## Cs2GeH6O6 (No. 148)
PBEsol results
bulk modulus B_0: 21 GPa

## GaI4Li2Na (No. 139)
PBEsol results
bulk modulus B_0: 20 GPa

## PbTaO3 (Pm-3m)
PBEsol results
bulk modulus B_0: 206 GPa

## CaMgPd6 (P4/mmm)
PBEsol results
bulk modulus B_0: 133 GPa

## Ga3InP3Sb (No. 156)
AM05 results
bulk modulus B_0: 65 GPa

## BrGeI2In (No. 8)
PBEsol results
bulk modulus B_0: 14 GPa

## Al4CuTi (No. 156)
PBEsol results
bulk modulus B_0: 97 GPa

## PdAlSn (F-43m)
r2SCAN results
bulk modulus B_0: 111 GPa